Simulation summary

With r2SCAN with HSE06 band edges, we obtain for the Sb vacancy (V_Sb) in LaSb5O12 [R-3m, No. 166] (Wyck. 6c, x/a = 0, y/b = 0, z/c = 0.35) a zero-phonon line for electron capture in charge state 0 of 2.27 eV, a reorganisation energy λ for electron capture by a centre of charge 0 of 1.13 eV, a mean phonon energy of the q → q − 1 electron-capture transition with q = 0 of 84 meV, a classical electron capture barrier for charge state 0 of 0.29 eV, a PL peak position for radiative electron capture by the 0 charge state of 1.14 eV and a FWHM at 300 K of the luminescence from electron capture by a centre of charge 0 of 0.76 eV.
With r2SCAN+U, we obtain for the (10-10) surface of SrNi2F6 [P-31m] (ending in half a plane of SrF2 over Ni) a magnetization integrated within the sphere around each topmost Ni atom of 1.71 μ_B.
With r2SCAN+rVV10 with HSE06 band edges, we obtain for Cl on S's site in Tl4SiS4 [Cc] (site 4a at 0.35 0.35 0.63, in the growth that favours it most) (remark: further charges may be stable) a formation energy E_f of the defect with charge +1 for a Fermi level at the top of the valence band of -0.81 eV and a formation energy E_f of the defect with charge -1 for a Fermi level at the top of the valence band of 2.90 eV.
With r2SCAN+rVV10 with HSE06 band edges, we obtain for Li incorporated on the Zn sublattice (Li_Zn) in Cd2ZnTe3 [Cc, No. 9] (at the allowed chemical potentials that minimize its formation energy) a formation energy E_f of the defect with charge 0 for a Fermi level at the top of the valence band of 0.92 eV and a formation energy E_f of the defect with charge -1 for a Fermi level at the top of the valence band of 0.98 eV.